{"formula": "monoclinic ZrPtS2Se2", "sg": "Pm", "xc": "LDA", "remark": "doubtful: it includes the strain energy of another functional's geometry", "ΔH_f [eV atom⁻¹]": -0.90}
{"formula": "rhombohedral CoAl4", "sg": "R-3m", "xc": "SevenNet-l3i5 (machine-learned potential)", "ΔH_f [eV atom⁻¹]": -0.14, "observed": "CoAl4 (phase not stated): formation enthalpy = -38.5 kcal/mol (298 K)"}